Task: estimate the r2SCAN+SOC result for a Ga-on-Bi substitution (GaBi) in tetragonal BiO$_{2}$Y$_{2}$ (space group I4/mmm) (substituted fraction x = 1/5).
Answer: N(E) within ~0.4 eV of E$_{F}$ 0.243 states/eV per atom